- ZrTaRu2SbTe [P-4m2]: r2SCAN meta-GGA modulus of rigidity 71 GPa, modulus of elasticity 187 GPa
- graţianite (Bi2MnS4): r2SCAN+rVV10 ΔH_f -0.64 eV per atom
- (110)-oriented Ga3O5Y12 surface [Ia-3d]: r2SCAN meta-GGA surface formation energy 0.94 J/m2
- NdRu2Si [Cmcm]: r2SCAN+rVV10 mass per unit volume 8.46 g cm⁻³, energy above the lowest-energy combination of other phases 25 meV atom⁻¹, DOS at E_F 0.59 per eV per atom